non-crystalline Ga-Zn oxide of metal composition Ga:Zn = 1:2, Zn atom (neighbours O at 1.94, 1.98 and 2.02 Å; H at 1.60 Å; nearest metal Zn at 2.65 Å; 1.6 Å from the defect) at an O vacancy holding one H (charge -1; as H on metal; the missing O was bonded to 1 Ga and 2 Zn; nearest metals Zn at 1.3 Å, Zn at 2.0 Å, Ga at 2.7 Å, Ga at 3.2 Å and Ga at 3.4 Å); r²SCAN (remark: not checked against measurements; a learned potential made the glass; metals trap two of the electrons, and in HSE06 such forms are almost never as stable as charge +1; without the cell's charged background, about 0.2 eV higher per unit of positive charge; with the core hole its sign may differ); initial-state ΔBE(Zn 1s) vs. the Zn mean in the defect-free film 0.50 eV; Zn 1s binding energy shift in the initial-state approximation, relative to the same atom without the defect 0.33 eV